reaction Ti(N(CH3)2)2(Cp)* → Ti(N(CH3)2)(Cp)* + N(CH3)2* on Si-terminated C54-TiSi2(111) by harmonic transition-state theory on r²SCAN+rVV10//rev-vdW-DF2 (remark: the same calculation in rev-vdW-DF2 missed its lab check on barriers) -> decadic logarithm of the forward rate coefficient in s⁻¹ at 200 °C 10.1, decadic logarithm of the forward rate coefficient in s⁻¹ at 300 °C 10.7, decadic logarithm of the forward rate coefficient in s⁻¹ at 400 °C 11.2, log₁₀(k_−1/s⁻¹), reverse step, per site with θ = 1 for each reacting adsorbate, T = 300 °C 4.3
dissociation of adsorbed SiH₃SiH₂SiH₂ into adsorbed SiH₃SiH₂ and SiH₂ on the Si-terminated Mo₅Si₃(110) surface by harmonic transition-state theory on rev-vdW-DF2 (remark: this method missed its lab check on barriers; a bond is so stretched that an adsorbate may be little more than its pieces) -> decadic logarithm of the forward rate coefficient in s⁻¹ at 200 °C 8.2, decadic logarithm of the forward rate coefficient in s⁻¹ at 300 °C 9.0, decadic logarithm of the forward rate coefficient in s⁻¹ at 400 °C 9.6
elementary step SiH₂I* + * → SiHI* + H* on tetragonal WSi₂(112) with Si termination by harmonic transition-state theory on RPBE//rev-vdW-DF2 -> decadic logarithm of the forward rate coefficient in s⁻¹ at 200 °C 6.5, decadic logarithm of the forward rate coefficient in s⁻¹ at 300 °C 7.5, decadic logarithm of the forward rate coefficient in s⁻¹ at 400 °C 8.1, log₁₀(k_−1/s⁻¹), reverse step, per site with θ = 1 for each reacting adsorbate, T = 300 °C 5.1
splitting of surface-bound SiClOC(CH₃)(CHC(CH₃)(O)) into acac* and SiCl* on the Co/Si-terminated (110) facet of CoSi₂, acac: acetylacetonate by harmonic transition-state theory on r²SCAN+rVV10//rev-vdW-DF2 (remark: the same calculation in rev-vdW-DF2 missed its lab check on barriers) -> decadic logarithm of the forward rate coefficient in s⁻¹ at 200 °C 5.2, decadic logarithm of the forward rate coefficient in s⁻¹ at 300 °C 6.6, decadic logarithm of the forward rate coefficient in s⁻¹ at 400 °C 7.5, log₁₀(k_−1/s⁻¹), reverse step, per site with θ = 1 for each reacting adsorbate, T = 300 °C 2.7
reaction ZrCl4* → ZrCl3* + Cl* on Si-terminated ZrSi2(021) (axes c < a < b) by harmonic transition-state theory on RPBE//rev-vdW-DF2 (remark: the barrier may be too low, as DFT didn't follow the whole path) -> decadic logarithm of the forward rate coefficient in s⁻¹ at 200 °C 13.0, decadic logarithm of the forward rate coefficient in s⁻¹ at 300 °C 13.1, decadic logarithm of the forward rate coefficient in s⁻¹ at 400 °C 13.1, log₁₀(k_−1/s⁻¹), reverse step, per site with θ = 1 for each reacting adsorbate, T = 300 °C 6.1, reactive sticking coefficient at 300 °C (log10) -5.3
conversion of surface-bound cyclo[C(CHCH₃)CCHCHCH] to cyclo[C(CHCH₂)CCHCHCH] by O adatoms, with OH* as co-product, on Ru(101̄5) by harmonic transition-state theory on r²SCAN+rVV10//rev-vdW-DF2 (remark: the same calculation in rev-vdW-DF2 missed its lab check on barriers) -> log10 of the site-normalized forward rate constant in s⁻¹ at unit coverages, 200 °C 4.1, log10 of the site-normalized forward rate constant in s⁻¹ at unit coverages, 300 °C 5.5, log10 of the site-normalized forward rate constant in s⁻¹ at unit coverages, 400 °C 6.5, log₁₀(k_−1/s⁻¹), reverse step, per site with θ = 1 for each reacting adsorbate, T = 300 °C 2.7
the reaction Ni(CH3CH(CH3)NCHCHNC(CH3)CH3)* → Ni* + CH3CH(CH3)NCHCHNC(CH3)CH3* on Al/Ni-terminated NiAl(110) by harmonic transition-state theory on r²SCAN+rVV10//rev-vdW-DF2 (remark: the same calculation in rev-vdW-DF2 missed its lab check on barriers; an earlier saddle may be higher; the saddle is mainly another motion than the bond's breaking) -> decadic logarithm of the forward rate coefficient in s⁻¹ at 200 °C 6.2, decadic logarithm of the forward rate coefficient in s⁻¹ at 300 °C 7.1, decadic logarithm of the forward rate coefficient in s⁻¹ at 400 °C 7.8, log₁₀(k_−1/s⁻¹), reverse step, per site with θ = 1 for each reacting adsorbate, T = 300 °C 9.8
scission of surface-bound CH₃NH₂ into surface-bound CH₃ and NH₂ on the Al termination of θ-CuAl₂(001) by harmonic transition-state theory on RPBE//rev-vdW-DF2 -> decadic logarithm of the forward rate coefficient in s⁻¹ at 200 °C -6.7, decadic logarithm of the forward rate coefficient in s⁻¹ at 300 °C -3.2, decadic logarithm of the forward rate coefficient in s⁻¹ at 400 °C -0.7, log₁₀(k_−1/s⁻¹), reverse step, per site with θ = 1 for each reacting adsorbate, T = 300 °C -13.0, reactive sticking coefficient at 300 °C (log10) -14.9